First-principles data

At the r2SCAN+rVV10 level, a single hafnium adatom supported on monolayer SnS$_{2}$ in the 1T phase shows a d$_{TS}$(ad–S), shortest, lowest-barrier hop of 2.36 Å, an adatom height at the transition state of the easiest hop, relative to the clean surface's outermost atom of 0.32 Å, a net atomic charge from Bader analysis at the saddle of the easiest hop of 1.97 e and a magnitude of the adatom's Hirshfeld spin moment at the transition state of the lowest-barrier hop of 0.00 μB.
At the r2SCAN+rVV10 level, the Zn monomer on monolayer WS$_{2}$ shows a distance to the closest S atom at the energetically most favorable site of 3.39 Å, a height above the topmost atom of the clean surface at the most stable adsorption site of 2.86 Å, a Bader charge q in the most favorable site of 0.06 e and an absolute Hirshfeld spin moment of the adatom at its most stable site of 0.00 μB.